DFT results

amorphous SiO2 with 4.1 OH/nm², reaction O-H* + Ru(EtCp)2 → O-Ru(EtCp)* + EtCpH (Ru(EtCp)2 = bis(ethylcyclopentadienyl)ruthenium) at a full inhibitor layer of (3-aminopropyl)triethoxysilane (bound by APTES + H* → SiC7H18NO2* + C2H6O; 1.4 per nm²), less one molecule per cell,, 1.45 nm² cell, gas at 10 Pa; transition-state theory on optB88-vdW//r²SCAN+rVV10 (remark: not checked against measurements; one patch of a glass that a learned potential made; the product can fall back, so it assumes a further step that takes 1 s; the slab has a lower form; with estimated vibrations); lg(r_net / s⁻¹) per site, competing pathways excluded, T = 150 °C -18.0; lg(r_net / s⁻¹) per site, competing pathways excluded, T = 250 °C -12.9; lg(r_net / s⁻¹) per site, competing pathways excluded, T = 350 °C -10.8
clean ruthenium (0001) surface, reaction [C2H3O2]* + RuCp2 → C5H5* + [C2H3O2]Ru(C5H5)* (RuCp2 = bis(cyclopentadienyl)ruthenium) at a full inhibitor layer of acetic acid (bound by AcOH → C2H3O2* + ½ H2; 7.6 per nm²), 1.57 nm² cell, gas at 10 Pa; transition-state theory on r²SCAN+rVV10 (remark: not checked against measurements; from a constrained structure, not a true saddle; the final products' energy is unknown; with estimated vibrations); lg(r_net / s⁻¹) per site, competing pathways excluded, T = 150 °C -67.0; lg(r_net / s⁻¹) per site, competing pathways excluded, T = 250 °C -54.2; lg(r_net / s⁻¹) per site, competing pathways excluded, T = 350 °C -45.6